{"compound": "α-cristobalite SiO2(101) with 4.9 single silanols per nm²", "system": "band of the rock of CH3 bonded to Si (mixed with the antisymmetric Si-C stretch of CH3 bonded to Si; motion of the slab's own bonds; the 3rd highest in wavenumber of 3 such; 2 modes per cell) at the reacting site before the step O-SiMe3* + ZrCp(NMe2)3 → O-Zr(C5H5)(NMe2)2* + SiMe3(NMe2) (earlier: SiMe3(NMe2) binds at O-H and loses NMe2 as HNMe2), 1.6 nm² cell", "method": "DFT (PBEsol)", "remark": "not checked against measurements; less sure, as it couples to atoms that were held; rough, from few k-points", "absolute IR intensity A per cell (E ∥ surface, both directions summed) [km/mol]": 6.3}
{"compound": "β-Si3N4(0001) with surface densities of 6.0 nm⁻² for NH2 and 6.0 nm⁻² for NH", "system": "band of the antisymmetric C-H stretch of CH2 bonded to two C (mixed with the antisymmetric C-H stretch of CH3 bonded to C; one mode per cell) at the reacting site after the step N-H* + Si(nPr)(OMe)3 → N-Si(nPr)(OMe)2* + MeOH, 1.5 nm² supercell", "method": "DFT (PBEsol)", "remark": "not checked against measurements; the product may have lower forms", "infrared intensity I_⊥ (per cell, field perpendicular to the surface plane) [km/mol]": 1.0}
{"compound": "bare Ru(0001)", "system": "band of the antisymmetric deformation of CH3 bonded to N (the lower in wavenumber of 2 such; 2 modes per cell) at the reacting site before the step NMe2* → MeN=CH2* + H* (earlier: NMe2 is adsorbed alone), 1.0 nm² cell", "method": "DFT (PBEsol)", "remark": "not checked against measurements", "infrared intensity I_⊥ (per cell, field perpendicular to the surface plane) [km/mol]": 0.0}
{"compound": "amorphous InGaZnO4 with 6.9 OH/nm²", "system": "band of the Ga-O stretch of O bonded to Ga and W (one mode per cell) at the reacting site after the step O-H* + WF6 → O-WF5* + HF, 1.2 nm² supercell", "method": "DFT (PBEsol)", "remark": "not checked against measurements; one small patch, and a learned potential made the glass; the product may have lower forms; less sure, as it couples to atoms that were held", "infrared intensity I_⊥ (per cell, field perpendicular to the surface plane) [km/mol]": 7.7}
{"compound": "hydroxylated alpha-Al2O3 (0001) carrying 15.3 × 10¹⁴ bridging OH/cm²", "system": "band of the skeletal bend at CH bonded to two C and Ru (mixed with the antisymmetric Ru-C stretch of CH bonded to two C and Ru; 2 modes per cell) at the reacting site after the step O-H* + RuCp2 → O-Ru(C5H5)* + CpH, 1.4 nm² supercell", "method": "DFT (PBEsol)", "remark": "not checked against measurements; the product may have lower forms; rough, from few k-points", "absolute IR intensity A per cell (E ∥ surface, both directions summed) [km/mol]": 7.4}
{"compound": "aminated monoclinic HfO2(001) with 3.8 bridging NH2 and 3.8 bridging OH per nm²", "system": "band of the Hf-N stretch of NH bonded to two Hf and Mo (mixed with the antisymmetric Hf-O stretch of OH bonded to two Hf; bend of OH bonded to two Hf and Mo; one mode per cell) at the reacting site after the step N-H* + MoO2Cl2 → N-MoO2Cl* + HCl, 1.1 nm² supercell", "method": "r²SCAN+rVV10", "remark": "not checked against measurements; the product may have lower forms; less sure, as it couples to atoms that were held", "infrared intensity I_⊥ (per cell, field perpendicular to the surface plane) [km/mol]": 4.5}
{"compound": "otherwise H-covered Si(110)", "system": "band of the antisymmetric deformation of GeH3 bonded to Si (4 modes per cell) at the reacting site after the step Ge2H6(g) → GeH3* + GeH3* (at two top atoms that face each other across a trough (bare Si and bare Si)), 1.3 nm² cell", "method": "rev-vdW-DF2", "remark": "not checked against measurements; the product may have lower forms", "infrared intensity I_⊥ (per cell, field perpendicular to the surface plane) [km/mol]": 2.4}
{"compound": "bare iridium (111) substrate", "system": "band of the symmetric C-H stretch of CH3 bonded to Ir (one mode per cell) at the reacting site after the step SiMe3* → SiMe2* + Me* (earlier: SiMe3(NMe2) dissociates at its bond to NMe2), 1.0 nm² supercell", "method": "rev-vdW-DF2", "remark": "not checked against measurements; the product may have lower forms", "infrared intensity I_⊥ (per cell, field perpendicular to the surface plane) [km/mol]": 3.9}
{"compound": "θ-TaN(0001), with a full layer of NH in the places of the next N", "system": "band of the bend of NH bonded to three Ta (the highest in wavenumber of 3 such; 3 modes per cell), 0.9 nm² supercell", "method": "r²SCAN+rVV10", "remark": "not checked against measurements; an idealized termination", "infrared intensity I_⊥ (per cell, field perpendicular to the surface plane) [km/mol]": 0.0}
{"compound": "bare Mo(110)", "system": "band of the antisymmetric deformation of CH3 bonded to Pt (mixed with the antisymmetric deformation of CH3 bonded to two Mo and Pt; 2 modes per cell) at the reacting site after the step Pt(MeCp)Me3 → Pt(MeCp)Me2* + Me*, 1.1 nm² cell", "method": "rev-vdW-DF2", "remark": "not checked against measurements; other bonds also changed, which the equation doesn't show; the product may have lower forms", "infrared intensity I_⊥ (per cell, field perpendicular to the surface plane) [km/mol]": 0.2}